Simulation summary

Calculations on the reaction [C4H9O3P]H* + HfCp2Me2 → [C4H9O3P]Hf(C5H5)2Me* + CH4 (HfCp2Me2 = bis(cyclopentadienyl)dimethylhafnium) at a full inhibitor layer of butylphosphonic acid (bound by BuPO3H2 + OH* → PC4H10O3* + H2O; 3.4 per nm²), less one molecule per cell, on amorphous SiO2 with 4.1 OH per nm² (1.45 nm² cell) with r2SCAN+rVV10 (remark: one patch of a glass that a learned potential made; the slab has a lower form) yield a Bader charge on the reacting O atom in the transition state of -1.48 e, a Bader charge on the reacting H atom in the transition state of 0.65 e, a Bader charge on the reacting Hf atom in the transition state of 2.19 e and a Bader charge on the reacting C atom in the transition state of -0.51 e.